We ran r2SCAN on Ba3CaIr2O8 (P-3m1) and found that its magnetic moment is 0.14 μB per atom.

When Ti2FeIr (P4/mmm) is calculated with r2SCAN+SOC, the magnetic moment is 0.18 μB per atom.

When Zn2VSe4 (I-4) (biaxially strained by +1.2% in the (001) plane) is calculated with HSE06, the magnetic moment is 0.14 μB per atom.

When Fe12NiPd3 (Pm-3m) is calculated with revTPSS, the magnetic moment is 2.24 μB per atom.

We ran vdW-DF-cx on W2CoPtNi2 (P4mm) and found that its magnetic moment is 0.25 μB per atom.

When La3Mn2N3P2 (I4/mmm) is calculated with optB88-vdW, the magnetic moment is 0.33 μB per atom.

When MnFe3PtNi (Pmm2) is calculated with rev-vdW-DF2 (remark: doubtful), the magnetic moment is 0.93 μB per atom.

When FeCuGa2 (P4/mmm) is calculated with BEEF-vdW, the magnetic moment is 0.44 μB per atom.

When BaLaFeNbO6 (I-4) is calculated with vdW-DF2, the magnetic moment is 0.40 μB per atom.

When MnCuCoAl (F-43m) is calculated with LDA, the magnetic moment is 0.93 μB per atom.

When V3Zn (Pm-3m) (spin-polarized, FM) is calculated with LDA (remark: doubtful), the magnetic moment is 0.00 μB per atom.

We ran BEEF-vdW on Ta2RhAuCo2Cd2 (P-4m2) (+3% biaxial strain parallel to (110), zero out-of-plane strain) and found that its magnetic moment is 0.14 μB per atom.

We ran vdW-DF2 on VAu2 (Cmcm) (+3.6% biaxial strain parallel to (010), zero out-of-plane strain) and found that its magnetic moment is 0.00 μB per atom.

When GdOH (R-3m) is calculated with HSE06, the magnetic moment is 2.33 μB per atom.

We ran OFR2 on Ir3Fe3Cu2 (Cmmm) (biaxially strained by -3.6% in the (001) plane) and found that its magnetic moment is 1.14 μB per atom.

We ran optB88-vdW on Cr3Co (Pm-3n) and found that its magnetic moment is 0.34 μB per atom.

When Fe5Ga4Si (P4/mmm) (on the lattice of Fe5Al4Si) is calculated with PBEsol, the magnetic moment is 0.21 μB per atom.

We ran rVV10 on MnCoAl2 (P4/mmm) and found that its magnetic moment is 0.38 μB per atom.

We ran PBEsol on Cu2Ti3O8 (C2/m) and found that its magnetic moment is 0.15 μB per atom.

When AlB2-type PuB2 is calculated with HSE06 (remark: not the ground state), the magnetic moment is 1.55 μB per atom.

When SrCoGaO6 (P312) is calculated with OFR2, the magnetic moment is 0.44 μB per atom.

When ScNiO3 (Pnma) is calculated with r2SCAN, the magnetic moment is 0.20 μB per atom.

When Mn2Ni3Zn (P-3m1) is calculated with r2SCAN, the magnetic moment is 1.62 μB per atom.

We ran PBEsol on Fe2P (I4/mcm) and found that its magnetic moment is 0.93 μB per atom. When Fe2P (hexagonal, P-62m) is measured, the saturation moment per atom is 0.98 μB.